Ca<sub>3</sub>Pd<sub>4</sub>Ge<sub>4</sub> (calcium palladium germanide) in Immm, (001) face by RPA, on RPBE's structures => adsorption energy of H in the RPA -0.58 eV
LaPd<sub>2</sub>Ge (lanthanum palladium germanide) in Pnma, (100) face, sites: 2 by RPA, on RPBE's structures => adsorption energy of H in the RPA -0.21 eV
RuO2 in P42/mnm, (110) surface by RPA, on RPBE's structures => adsorption energy of H in the RPA -1.22 eV
(001)-oriented Hf<sub>2</sub>SiAs<sub>3</sub> surface in P-4m2, sites: 1 by RPA, on RPBE's structures => adsorption energy of H in the RPA -0.35 eV, adsorption energy of CO in the RPA -0.39 eV, adsorption energy of H less that of CO in the RPA 0.05 eV
PtAlSi (platinum aluminum silicide) in F-43m, (111) face by RPA, on RPBE's structures => adsorption energy of H in the RPA -0.47 eV
(010)-oriented intermetallic Ti<sub>3</sub>MoIr<sub>2</sub> surface in Cmmm, sites: 1 by RPA, on RPBE's structures => adsorption energy of H in the RPA -0.84 eV
Pt3Cd in Pm-3m, (111) surface by RPA, on RPBE's structures => adsorption energy of H in the RPA -0.58 eV, adsorption energy of CO in the RPA -1.43 eV, adsorption energy of H less that of CO in the RPA 0.86 eV
InGa<sub>2</sub>As<sub>3</sub> (indium gallium arsenide) in Cc, (010) face, sites: 1 by the study of adsorption in the RPA (on RPBE's orbitals and r2SCAN's structures) => adsorption energy of H in the RPA 0.68 eV
(0001)-oriented intermetallic Pt<sub>2</sub>Au surface in P-3m1, sites: 1 by RPA, on RPBE's structures => adsorption energy of H in the RPA -0.48 eV
(210)-oriented B27 titanium monosilicide surface, sites: 1 by RPA, on RPBE's structures => adsorption energy of H in the RPA -0.13 eV
Ca<sub>2</sub>Pd<sub>2</sub>Sb (calcium palladium antimonide) in C2/c, (11-1) face by RPA, on RPBE's structures => adsorption energy of H in the RPA -0.45 eV
ZrZnGa2 in P4/mmm, (111) surface, sites: 1 by RPA, on RPBE's structures => adsorption energy of H in the RPA -0.31 eV
BaNi<sub>2</sub>Ge<sub>2</sub> (barium nickel germanide) in I4/mmm, (001) face, sites: 1 by RPA, on RPBE's structures => adsorption energy of H in the RPA -0.01 eV, adsorption energy of S in the RPA -1.88 eV, adsorption energy of H less that of S in the RPA 1.87 eV
(001)-oriented Fe<sub>5</sub>SiB<sub>2</sub> surface in I4/mcm, sites: 1 by RPA, on RPBE's structures => adsorption energy of H in the RPA -0.49 eV
La3Pd2Cu3 in P-62m, (10-10) surface, sites: 1 by RPA, on RPBE's structures (remark: relaxed again to an a axis 8% longer than its try's) => adsorption energy of H in the RPA -0.60 eV
MnP-type PtGe in Pnma, (011) surface, sites: 1 by RPA, on RPBE's structures => adsorption energy of H in the RPA -0.22 eV, adsorption energy of CO in the RPA -0.35 eV, adsorption energy of H less that of CO in the RPA 0.13 eV
(0001)-oriented Zr<sub>5</sub>C<sub>3</sub>N<sub>2</sub> surface in R-3m, sites: 1 by RPA, on RPBE's structures => adsorption energy of H in the RPA -2.30 eV
(100)-oriented PdAsSe surface in P2<sub>1</sub>3, sites: 1 by RPA, on RPBE's structures => adsorption energy of H in the RPA 0.05 eV, adsorption energy of CO in the RPA -0.21 eV, adsorption energy of H less that of CO in the RPA 0.26 eV
(0001)-oriented intermetallic Pd<sub>2</sub>Sn<sub>3</sub> surface in P6<sub>3</sub>/mmc by RPA, on RPBE's structures => adsorption energy of H in the RPA 0.37 eV
FeGe<sub>2</sub> (iron digermanide) in I4/mcm, (110) face, sites: 1 by RPA, on RPBE's structures => adsorption energy of H in the RPA 0.06 eV
(112)-oriented orthorhombic molybdenum nickel boride surface, sites: 1 by RPA, on RPBE's structures => adsorption energy of H in the RPA -0.79 eV